Calculated properties

Q: What does PBEsol+D3 give for Ga-site Pb (site 2 of 2) in monoclinic CaGa4O7 in C2/c (1/8 substitution) (remark: doubtful: it includes the strain energy of another functional's geometry)?
A: The substitution energy is 3.59 eV.

Q: What does MS-PBEl give for Ti2Si in P-62m?
A: The V/N is 15.8 Å3/atom.

Task: estimate the BEEF-vdW result for Se-site Cl in monoclinic RuAsSe in P2_1/c (1/12 substitution).
Answer: total spin moment ms of the cell 1 μ_B and largest local magnetic moment (spin contribution) 0.329 μ_B

Task: estimate the DFT-r2SCAN result for the (10-10) surface of WRu5 in P-62m (8.2 Å film).
Answer: average nearest-neighbor distance 2.626 Å, film thickness measured between the outermost atomic centers 6.699 Å and shortest interatomic distance d_min 2.609 Å